First-principles data

Crystal & Case & Method & Remark & Result \\
\hline
a (001) superlattice of rock-salt SrO and BaO & 1 and 1 cation planes in turn, stress-free, space group P4mm, pseudocubic axes a ≤ b & LDA & the same calculation in PBEsol on the r2SCAN+rVV10 structure missed its lab check & ion-clamped dielectric constant in the a direction 4.17; optical dielectric constant along the b axis 4.17; ε$_{∞}$ along c 4.12 \\
amorphous InGaZnO4 (cooled at 270 K/ps) & In atom (bonded to 5 O; to 4 O without the defect; 2.79 Å from the defect) at interstitial H (charge -1; as a hydroxyl; nearest metals Ga at 2.5 Å, Zn at 2.6 Å, Ga at 2.6 Å, In at 2.8 Å and Ga at 3.0 Å) & r2SCAN & such values missed their lab check, which had only other elements; a learned potential made the glass; metals trap two of the electrons, and in HSE06 such forms are almost never as stable as charge +1; includes a lasting rearrangement of the glass & ¹¹⁵In NMR quadrupolar coupling parameter C_Q 304 MHz; quadrupole asymmetry parameter η 0.52 \\